Computed values

the [Zr(C3H2O4)(OH)(H2O)4]⁺ cation in water (distorted pentagonal bipyramidal, singlet, ligand bound by 2 carboxyl O; ligand, in any protonation state: malonate) was studied in ωB97M-V/SMD//B3LYP-D4 with no outer waters, where its Zr IAO atomic charge equals 1.77 e, its net IAO partial charge on the bound malonate equals -1.23 e, its average IAO charge per water ligand equals 0.20 e, its partial charge on the hydroxide ligand from intrinsic atomic orbital analysis equals -0.33 e and its q_IAO(most positive H) equals 0.448 e.